Crystal & Space group & Case & Method & Calculated band gap [eV] \\
\hline
ordered Mg$_{0.5}$Zn$_{0.5}$F$_2$ & P$\bar{4}$2$_1$m, no. 113 & +2% biaxial strain in the (001) plane & DFT-HSE06 & 7.04 \\